DFT results

α-quartz SiO2 (#154), fluorine–hafnium defect pair (F(O)–Hf(Si)), spin-polarized, total moment 0 μB at charge state +1 and 1 μB at charge state 0, not the lowest-energy structure but a metastable one at charge state +1 by DD-r2SCAN (remark: it has rearranged away from the named sites; one charge is never the lowest (negative U)) → total mass-weighted distortion ΔQ (+1/0) 6.67 amu^½ Å, largest atomic displacement between the +1 and 0 charge states 0.81 Å
V_N+O near the SiO2-on-Si3N4 interface, within non-crystalline Si3N4, 0.7 Å from interface no. 1 by TASK (remark: one site in one model; a metastable level in HSE06; the same calculation in HSE06 missed its lab check) → +1/0 trap level above the valence band edge of amorphous Si3N4 2.79 eV, 0/-1 trap level above the valence band edge of amorphous Si3N4 2.94 eV
low-density a-InGaZnO4 (ρ = 5.24 g/cm³), O atom (bonded to 1 In and 2 Ga; 3.28 Å from the defect) at an O vacancy with one H 2.3 Å away (charge +1; as H on metal; the missing O was bonded to 1 In, 1 Ga and 1 Zn; the metals nearest to the vacant site are In at 2.1 Å, Zn at 2.4 Å, Ga at 3.3 Å, In at 3.5 Å and Zn at 3.7 Å) by HSE06 on r2SCAN geometries (remark: such values missed their lab check; a learned potential made the glass; includes a lasting rearrangement of the glass) → ¹⁷O C_Q 6.30 MHz
the product complex of the gas-phase protolysis Rh(CH2CHCH2)3 + HBr → Rh(CH2CHCH2)2Br + CH3CHCH2, singlet by PW6B95-D3(BJ)//ωB97X-D3(BJ) (remark: not checked against measurements) → H(298 K) − ΣH(free reactants, 298 K) -124.7 kJ/mol
pristine GaN(10-10), C atom (bonded to H and 2 C; C-C 1.39 Å) of intact adsorbed pyridine, adsorption density 1.01 nm⁻² by r2SCAN ΔSCF on r2SCAN+rVV10 geometries (remark: its lab check passed, but had no case like this; less sure, as electrons probably drifted into a level that the hole pulls down) → C 1s core ionization energy (relative to the vacuum level of the surface with no adsorbate, calibrated using one experimental peak) 291.28 eV
rutile GeO2 (#136), substitutional osmium on the germanium site, charge +1, spin 3/2, about D2h symmetry, nucleus: Ge with 6 O at 1.84 to 1.91 Å, 2.94 Å from the atom with the most spin, mean of 2 alike by HSE06 (remark: the ground state is unsure; the isotropic part lacks core polarization) → isotropic component of the germanium-73 hyperfine tensor -10.8 MHz, ⁷³Ge axial hyperfine parameter b (defined by A∥ = a + 2b) -0.41 MHz
the aqueous cleavage of the Ge-Si bond of Ge(SiH3)(OH)2-SiH3 (a cluster model of SiGe) by OH⁻, 2 further explicit waters, etchant at 1 mol/L, associative path by ωB97M-V/SMD//B3LYP-D4 (remark: this method missed its lab check; ωB97M-V's barriers for Ge and SiGe are far above those from measured etch rates) → ΔG‡(25 °C, largest rise from reactants or any earlier minimum) 64.2 kJ/mol, log10 of the pseudo-first-order Eyring rate constant per bond in s⁻¹ at 25 °C and 1 mol/L etchant 1.5, log_10 of the per-bond second-order Eyring rate constant (M⁻¹ s⁻¹) at 25 °C in the dilute limit 1.5
beta-Si3N4 (P63/m), C on N's site next to Si on N's site, charge +1, spin 1/2, on the N site with 3 Si at a mean 1.73 Å and the N site with 3 Si at a mean 1.73 Å, about C1 symmetry, nucleus: N with 3 Si at 1.70 to 1.76 Å, 2.81 Å from the atom with the most spin by r2SCAN on HSE06 geometries (remark: this charge is never the stable one; in a test radical the isotropic part was over 25% off the all-electron value) → ¹⁴N Fermi contact hyperfine constant 15.3 MHz, nitrogen-14 anisotropic hyperfine parameter (A∥ − a)/2 5.86 MHz
amorphous In-Ga-O with In:Ga = 3:1, O atom (neighbours Ga at 1.79 Å (which has 4 O), In at 2.09 Å (6 O), In at 2.17 Å (5 O); 2.4 Å from the defect) at interstitial H (charge -1; as H on metal; nearest metals In at 1.7 Å, In at 2.1 Å, In at 2.9 Å, Ga at 3.0 Å and In at 3.6 Å) by r2SCAN (remark: not checked against measurements; a learned potential made the glass; usually not the lowest form at this charge; includes a lasting rearrangement of the glass; without the cell's charged background, about 0.2 eV higher per unit of positive charge; with the core hole its sign may differ) → O 1s XPS binding energy shift (initial-state approximation) referenced to the mean of all O sites in the defect-free film 0.00 eV, initial-state O 1s core-level binding energy shift relative to the same atom in the defect-free structure 0.42 eV
amorphous mixed oxide of indium, gallium and zinc in the atomic proportions 1:1:2, Zn atom (bonded to 4 O; 3.94 Å from the defect) at interstitial H (charge -1; as H on metal; nearest metals Ga at 1.6 Å, In at 2.2 Å, Zn at 2.6 Å, Zn at 2.7 Å and Ga at 3.6 Å) by r2SCAN (remark: such values missed their lab check; a learned potential made the glass; usually not the lowest form at this charge; includes a lasting rearrangement of the glass) → ⁶⁷Zn C_Q -18.9 MHz, asymmetry parameter η of the electric field gradient tensor 0.53
HCOOH* dissociation into HCO* and OH* on Ir(111) with 7.8 preadsorbed CO per nm², surface cell area 1.03 nm² by RPBE//rev-vdW-DF2 (remark: the layer rearranges into a higher form than its reference, and a lower one may exist; the reactant is unbound in this method, so this means little) → activation energy from the adsorbed reactant 0.98 eV
F/AlN(0001) at θ = 0.75 F per surface Al, O atom (bonded to H and C, and to Al of the surface; donating an H bond to F) of intact adsorbed acetylacetone (enol), adsorption density 1.00 nm⁻² by HSE06 ΔSCF on r2SCAN+rVV10 geometries (remark: not checked against measurements; the slab has an unscreened polarization field; a bond of the surface opens) → O 1s XPS chemical shift vs. O bonded to H and C in gaseous acetylacetone 1.87 eV
Si3Ge (P-4m2) with Bi on 0.521% of the Si sites (1.9×10²⁰ cm⁻³), ordered alloy, periodic array of neutral dopants, site beside 2 Si and 2 Ge, at the undoped r2SCAN lattice, site symmetry mm2, no spin-orbit coupling by r2SCAN (remark: not checked against measurements; another form is close in energy, and other methods may prefer it) → shift of the valence band maximum on doping, referenced to the host atomic cores -0.008 eV, VBM spectral weight 99 %, proportion of the VBM wavefunction residing on Bi 0.5 %, doping-induced conduction band edge shift (aligned at the host cores) -0.017 eV, fraction of spectral weight preserved at the conduction band edge 99 %, percentage contribution of bismuth to the conduction band minimum (CBM) 0.6 %
bare TiN(100), O atom (in OS; bonded to S, and to Ti of the surface) of reacted SOCl2 (split into OS (on Ti) and 2 × Cl (on Ti)), coverage 0.86 per nm² by RPBE ΔSCF on r2SCAN+rVV10 geometries (remark: its lab check passed, but had no case like this; other products may be lower) → O 1s BE (vs. E_F, one-point calibration to experiment) 530.50 eV
the aqueous cleavage of the Si-O bond of Si(OSiH3)F2-OSiH3 (a cluster model of SiO2) by F⁻, 6 further explicit waters, etchant at 1 mol/L, associative path by r2SCAN-D4/SMD//B3LYP-D4 (remark: this method missed its lab check) → ΔG‡(25 °C, largest rise from reactants or any earlier minimum) 37.2 kJ/mol, log10 of the pseudo-first-order Eyring rate constant per bond in s⁻¹ at 25 °C and 1 mol/L etchant 6.3
hexagonal La2O3 with a bare (0001) surface, C atom (bonded to 3 H and N; one of 2 alike) of intact adsorbed SiMe3(NMe2), adsorption density 0.83 nm⁻² by HSE06 ΔSCF on r2SCAN+rVV10 geometries (remark: its lab check passed, but had no case like this; a little less sure, as it converged slowly) → C 1s core ionization energy (relative to the vacuum level of the surface with no adsorbate, calibrated using one experimental peak) 290.52 eV